Calculated properties

GGA-PBEsol run on MnP-type PdGe (0 0 1) in Pnma, #62, d_slab = 9.3 Å finished: surface energy = 1.47 J/m2
r²SCAN run on orthorhombic NbW2MoSi8 (0 1 0) in Cmmm, #65, d_slab = 7.9 Å (remark: doubtful: it includes the strain energy of another functional's geometry) finished: surface energy = 2.36 J/m2
PET-OMat-S (machine-learned potential) run on zinc blende InSb (1 1 0) in F-43m, #216, d_slab = 11.5 Å finished: surface energy = 0.35 J/m2
LDA run on NaNbO3 in R3c, (11-20) surface, 11.0 Å film (remark: doubtful: it includes the strain energy of another functional's geometry) finished: surface energy = 1.21 J/m2